DFT results

When a neutral magnesium vacancy (V_Mg) in MgCdSn2O6 (space group R3, #146) (40-atom cell, chemical potentials of the pure elements) is calculated with DFT-PBEsol, the defect formation enthalpy ΔHf is 9.3 eV. When a neutral silicon vacancy (V_Si) (site 2 of 2) in SnSi3O8 (space group Cmmm, #65) (24-atom cell, chemical potentials of the pure elements) is calculated with PBE+D3 (remark: doubtful: it includes the strain energy of another functional's geometry), the defect formation enthalpy ΔHf is 13.2 eV.